Computed values

compound  space group  system  functional  remark  formation energy [eV/atom]
Ti4Ni2P3  Amm2  -  MACE-MPA-0 (machine-learned potential)  -  -1.05
Al₁₂Hf₄Sc₃Zr  P1  -  PET-OMat-S (machine-learned potential)  -  -0.44
Al₅P₃Sb₂  Imm2  -  r2SCAN  -  -0.50
Al₂YZn₂  I4/mmm  -  LDA  doubtful: it includes the strain energy of another functional's geometry  -0.45
TaV5C6  C2/m  -  r2SCAN+D3(BJ)  -  -0.60
AgAl₂In₃Se₈  P4̄  -  PET-OMAD-S+D3(BJ) (machine-learned potential)  -  -0.52
CsKS2  P-62m  -  PBEsol+D3  doubtful: it includes the strain energy of another functional's geometry  -1.06
AlCoTi  P6̄2m  -  r2SCAN  -  -0.48
YMn2PN  Cmcm  -  r2SCAN+rVV10  -  -1.12
IrPSb  P2₁/c  -  PET-OMat-S (machine-learned potential)  -  -0.57
Bi₂I₂SSe  Pm  nanosheet, 1-layer-thick film  PET-OMAD-S+D3(BJ) (machine-learned potential)  -  -0.49
Ag₂AlGaSSe₃  P1  -  PET-OMat-S (machine-learned potential)  -  -0.56
HgS₂Sn  P3̄m1  -  PBEsol  -  -0.28
Al₂GeTe  I4̄2d  -  HSE06  -  -0.28
LiCrGe2O6  C2/c  -  BEEF-vdW  doubtful: it includes the strain energy of another functional's geometry  -1.84
Co₄Ni₃Ru  Pmm2  -  PET-OMat-S (machine-learned potential)  -  0.07